DFT results

formula	symmetry	method	result
NbVMo14	Cmmm, orthorhombic	DFT (r2SCAN)	volume-specific absorption cross-section σ_abs/V of a small sphere in H₂O (400–700 nm) 9.4 μm²/μm³; volume-specific absorption cross-section σ_abs/V of a small sphere in H₂O (700–1350 nm) 4.0 μm²/μm³
BaPtIn2Sn	I4mm, tetragonal	hybrid DFT (HSE06)	calculated electronic band gap 0.00 eV
Nb2SeSBr2	Imm2, orthorhombic	DFT (r2SCAN)	Nb 4d PDOS per atom integrated over occupied states 4.0; Nb 4d-band center vs. VBM (occupied states) -2.81 eV; Se 4p PDOS per atom integrated over occupied states 4.2; Se 4p-band center vs. VBM (occupied states) -3.46 eV; S 3p PDOS per atom integrated over occupied states 4.4; S 3p-band center vs. VBM (occupied states) -3.60 eV
FeCoGa2	P4/mmm, tetragonal	DFT (r2SCAN)	avg. Im ε_inter for λ from 800 to 2500 nm 23